Simulation summary

HSE06 gives Sn3NO4F3 [R3] an average volume per atom of 19 Å^3/atom.